Calculated properties

polar orthorhombic (Pca21) HfO2 with Sc on 6.25% of the cation sites and compensating vacancies on 1.56% of the O sites, (001) film at +1% biaxial strain, one quasi-random Hf30Sc2O63 cell, uniform polarization reversal with the polar and spacer layers swapping roles / HSE06 on r²SCAN+rVV10 geometries / theoretical band gap (at the transition state): 5.15 eV